Simulation summary

- Cu₂V (space group P6/mmm), (10-10) surface, 14.3 Å film: PBEsol vacuum work function 5.15 eV
- Ru₂TaTi (space group Cmmm), Nb dopant on a Ti site (site 2 of 2), 1 in 6: r2SCAN density of states within about 0.4 eV of the Fermi energy 0.836 states/eV per atom
- CrIrAl2 (space group Fm-3m), (110) surface, 4.2 Å film: PBEsol+SOC calculated band gap 0.00 eV
- wurtzite MgTe (space group P6₃mc), Ge dopant on a Te site, 1 in 18: HSE06 total spin magnetic moment of the cell 2 μB, largest local spin magnetic moment μ_spin 0.733 μB
- AgLi₂AsSe₂S₂ (space group Fmm2): PBEsol ρ_calc 3.986 g/cc, mean nearest-neighbour distance 2.323 angstrom, unit cell dimension a 7.950 angstrom, lattice constant b 8.177 angstrom, average distance from S to its 4 nearest neighbors 2.369 angstrom, average distance from Se to its 4 nearest neighbors 2.491 angstrom
- Rb2ThSnS4 (space group P2/m), neutral S vacancy (next to 1 Sn and 2 Th), 32-atom cell: r2SCAN+SOC (remark: doubtful) calculated maximum bandgap in the neighbourhood of the Fermi energy 0.839 eV
- Al₂ZnO₄ spinel (space group Fd-3m), Se dopant on a Zn site, 1 in 4: PBEsol substitution energy E_sub 5.41 eV
- Co₃Ir₃MoW (space group P-6m2), Fe dopant on a Co site, 1 in 9: PBEsol density of states within about 0.4 eV of the Fermi energy 0.780 states/eV per atom, DOS spin polarization near EF 2.34 %, total spin magnetic moment of the cell 2.53 μB, largest local spin magnetic moment μ_spin 0.432 μB
- LiRuPb2O6 (space group P21/c), S substituting for O (site 3 of 3), 1 in 24: r2SCAN unit cell dimension a 5.529 angstrom, lattice constant b 5.583 angstrom, length of lattice vector c 9.743 angstrom, average distance from the dopant site to its nearest neighbor 2.320 angstrom, relative change in volume per atom 3.539 %
- Ti₂NbCr₃N₆ (space group P3m1): SOGGA density of states within about 0.4 eV of the Fermi energy 0.518 states/eV per atom, DOS spin polarization near EF 26.95 %, largest local spin magnetic moment μ_spin 2.479 μB
- ZnCu₂I₄ (space group I-42m), (101) surface, 21.3 Å film: MS-PBEl E_vac − E_VBM 5.23 eV
- CaP₂O₄H₄ (space group C2/c), neutral vacant O site (2-fold site), 44-atom cell, from the pure elements: r2SCAN (remark: doubtful: it includes the strain energy of another functional's geometry) formation enthalpy 4.25 eV
- AsSBr (space group P2₁/m): rVV10 bulk modulus 24 GPa
- RhNb₈ (space group I4/mmm), (110) surface, 13.7 Å film: HSE06 density of states within about 0.2 eV of the Fermi energy 0.697 states/eV per atom
- Cs₂PoAt₆ (space group Fm-3m), Al dopant on a Po site, 1 in 4: r2SCAN (remark: doubtful) total spin magnetic moment of the cell 0.500 μB, largest local spin magnetic moment μ_spin 0.044 μB
- YCaNaF₆ (space group P3), neutral F self-interstitial, 27-atom cell: PBEsol largest host-atom relaxation distance 1.181 angstrom
- NaMn3O6 (space group C2/m), (100) surface, 9.4 Å film: HSE06 largest local spin magnetic moment μ_spin 3.380 μB
- WCr₂MnO₈ (space group Cmmm), (010) surface, 9.6 Å film: HSE06 (remark: not the ground state) largest local spin magnetic moment μ_spin 2.969 μB
- AgCu₄Pt (space group C2/m): EAM (force field) (remark: doubtful: it relaxed to a cell whose proportions differ from the given one's by over 8%) vt (polycrystal) 1.516 km/s, elastic Debye temperature θD 216.3 K
- Pb₂CGe (space group R3m): PBEsol mean atomic volume 24.8 Å^3/atom
- Al₂Cu₃Au₂ (space group C2/m), (001) surface, 18.9 Å film: SCAN+rVV10 vacuum work function 4.54 eV
- Zn₂ZrSc, (010)-oriented film, about 14 Å thick ({110} on the underlying cubic axes), with Li for the outermost Sc: PBEsol vacuum work function 3.99 eV
- CuI₃ (space group P-1): LDA density of states within about 0.4 eV of the Fermi energy 0.634 states/eV per atom
- Ga₂SiGeO₆ (space group P31m): PBEsol mean atomic volume 12.1 Å^3/atom
- TlRbO (space group C2/m), (110) surface, 10.6 Å film: HSE06 calculated band gap 2.13 eV
- GaO (space group Immm), (010) surface, 4.0 Å film: SCAN+rVV10 (remark: doubtful: it includes the strain energy of another functional's geometry) specific surface energy 0.64 J m-2
- GaY₃O (space group Cmcm): PBEsol elastic Debye temperature θD 362.0 K
- Ni₂Pt₄Fe₃ (space group C2/m), (100) surface, 3.9 Å film: PBEsol (remark: doubtful: the result may have an error that comes from the set-up or the analysis) largest local spin magnetic moment μ_spin 3.076 μB
- Cu₃Hg₄Pt (space group Pmmm): SevenNet-0 (machine-learned potential) mean atomic volume 17.5 Å^3/atom
- Zr₅HfO₆ (space group P-62m): SCAN (remark: doubtful: it includes the strain energy of another functional's geometry) E_form -2.98 eV per atom
- ordered Si₀.₅Ge₀.₄Sn₀.₁ (space group Cm), neutral Ge self-interstitial, 30-atom cell, from the pure elements: PET-OMat-S (machine-learned potential) formation enthalpy 3.08 eV
- KAgF6 (space group R-3m), (11-20) surface, 7.7 Å film: HSE06 calculated band gap 3.77 eV